Calculated properties

1. AuCoO2(11-20) (R-3m), 7.2 Å film: DFT (PBEsol) largest atomic spin magnetic moment 1.599 μ_B
2. Ta3B2 (P4/mbm): HSE06 hybrid DFT (remark: doubtful: it includes the strain energy of another functional's geometry) enthalpy of formation -0.80 eV atom⁻¹
3. CaSn2Te3 (Immm), (100) surface, 11.2 Å film: HSE06 hybrid DFT CBM depth below vacuum 3.60 eV
4. Hf2NiAg3 (P4mm): DFT (PBEsol) C13 116.2 GPa, C33 224.3 GPa, C44 64.09 GPa, largest atomic spin magnetic moment 0.113 μ_B, ν_H 0.363